C trapped at a vacancy of B in HfB2 (P6/mmm) (C next to 3 B) was studied in r2SCAN, where its shortest C-B distance equals 1.77 Å and its distance of C from the nearest ideal B site (a vacated one) equals 0.00 Å.
Within RPBE//r2SCAN+rVV10, the reaction NH2(surface) + HF(g) → F(surface) + NH3(g) on α-cristobalite SiO2(101) in reconstructed form, with surface NH2, after F substitution of 2.5 NH2 per nm² (cell area 1.63 nm²) (remark: not checked against measurements; the surface is metastable, as it has a lower form) is found to have a mean reaction energy (from zero up to this coverage) of -0.93 eV and a mean reaction energy (from 1.2 per nm² up to this coverage) of -0.89 eV.
Within r2SCAN+rVV10, (001)-oriented polar orthorhombic HfO2 (space group Pca2_1) between short-circuited (110)-oriented molybdenum electrodes (8 cation planes thick, bcc Mo strained to fit the film, abrupt single-domain model, polarization counted from cubic fluorite, with 1/2 O removed and 1/2 N added for each outermost cation at its top interface, polarized away from the top interface, at the interface that the polarization points away from) (remark: not checked against measurements) is found to have a distance from the film's outermost cations to the electrode's first plane of 2.79 Å, a buckling of the electrode's first plane of 0.32 Å, a Bader charge of the nearer half of the electrode of 3.84 e/nm², a mean Bader charge of the film's outermost N of -1.42 e, a mean Bader charge of the film's outermost O of -1.23 e and a greatest height of the film's N beyond its outermost cations of 1.55 Å.
interstitial O in amorphous In-Ga-Zn-O with an In:Ga:Zn atomic ratio of 2:1:2 (at a site where it rests at charge 0 as a peroxide ion, with O bonded to Ga at 1.97 Å, In at 2.24 Å, and O bonded to Zn at 1.98 Å, Zn at 2.00 Å, Zn at 2.43 Å, Fermi level at the conduction band minimum, against ½O2) was studied in HSE06 (remark: a learned potential made the glass; not checked against measurements, and a related check on crystals missed; a single hole may be bound too weakly; one site in one model; includes a lasting rearrangement of the glass), where its formation energy (charge -1) equals 0.41 eV.
Within PBEsol on HSE06 geometries, Al-site Y paired with Al-site Y in α-aluminium oxide (R-3c) (charge +1, spin 1/2, about C1 symmetry, nucleus: Al with 6 O at 1.85 to 1.97 Å, 1.88 Å from the atom with the most spin) is found to have a quadrupole coupling eQVzz/h of ²⁷Al of 1.80 MHz and a net spin on the atom (in its Voronoi cell) of -0.004 electrons.
hexagonal wurtzite-phase CdSe, space group P6₃mc (No. 186), with Cl on 6.25% of the Se sites (1.1×10^21 cm^-3) (neutral dopants in a periodic supercell, undoped r2SCAN+rVV10 lattice parameters) was studied in r2SCAN (remark: not checked against measurements), where its mean linear lattice strain if the cell were freed equals 0.366 %, its lattice strain along c if the cell were freed equals 0.435 %, its lattice strain perpendicular to c if the cell were freed equals 0.332 %, its linear lattice strain per dopant density equals 3.33 Å³ and its computed change in the band gap from the dopants' lattice strain alone equals -0.028 eV.
Within r2SCAN + T-matrix and Boltzmann transport, In-site Sc in IGZO (R3m) (ordered approximant, 1×10²⁶ neutral defects/m³) (remark: this method missed its lab check; the real, disordered material conducts heat much less well) is found to have a mean phonon-defect scattering rate from the force-constant change alone (0.5 THz) of 0.00020 ns⁻¹, a mean phonon-defect scattering rate from the force-constant change alone (1 THz) of 0.0035 ns⁻¹, a mean phonon-defect scattering rate from the force-constant change alone (1.5 THz) of 0.025 ns⁻¹ and a mean phonon-defect scattering rate from the force-constant change alone (2 THz) of 0.19 ns⁻¹.
A freestanding [001]-oriented nanowire, 0.98 nm in diameter, of ditantalum silicide (I4/mcm) (24 atoms per unit cell, composition Ta16Si8, T = 300 K, transport along the wire axis) was studied in PBEsol + non-self-consistent spin-orbit coupling on rescaled r2SCAN geometries (remark: not checked against measurements; partly reconstructed from the ideal cut; functionals differ widely on its moments; run without spin, though it may be magnetic), where its ballistic conductance (Fermi level shifted by -0.2 eV) equals 2.64 G₀, its ballistic conductance (Fermi level shifted by -0.1 eV) equals 1.61 G₀, its ballistic conductance (Fermi level shifted by +0.1 eV) equals 2.17 G₀ and its ballistic conductance (Fermi level shifted by +0.2 eV) equals 1.99 G₀.